Computed values

A (110) slab of CuAg2Mg (Fm-3m) (film thickness 6.7 Å) was studied in HSE12s (remark: doubtful: the k-mesh, or the interpolation on it, may be too coarse), where its work function Φ equals 4.08 eV.
Within HSE06 hybrid DFT, a Pd_Ca⁰ center in Pd2CaGeSi (P4/nmm) (relative to the pure elements, supercell of 30 atoms) (remark: doubtful: it includes the strain energy of another functional's geometry) is found to have a defect formation energy of 2.00 eV.